Computed values

Formula  Space group  Case  Method  Remark  Result
In3BN2Sb2  Pm  -  r2SCAN+D3(BJ)  -  average DOS within approximately ±0.2 eV of the Fermi level 0.155 states/eV per atom
TaPd2Al  P63/mmc  -  PET-OMAD-S (machine-learned potential)  -  GH 74.24 GPa; Young's modulus (Voigt–Reuss–Hill average) 196.8 GPa; C11 285.2 GPa; C12 146.9 GPa; C13 114.7 GPa; C33 370.5 GPa
Bi3Ba2Na8Sb  Pm  -  DFT (PBEsol)  -  ΔHf -0.6 eV/atom
C12H12Cl4N2Ni  P-1  with the lattice vectors of C12H12Cl4N2Pd  vdW-DF3-opt2  doubtful  directionally averaged hole effective mass (harmonic mean) 4.509 m_e
MnNi2Al3  P4/mmm  -  DFT (r2SCAN)  -  volume 12 Å^3/atom
PbFeMn2  P4/mmm  -  DFT (PBEsol)  without LO-TO splitting  highest Γ-point phonon frequency 257 1/cm
Pd8Si2Bi  C2/m  -  SevenNet-0 (machine-learned potential)  doubtful: it relaxed to a cell whose proportions differ from the given one's by over 8%  compression modulus 117 GPa
Co6IrMo  P4/mmm  -  DFT (PBEsol)  -  volume 11 Å^3/atom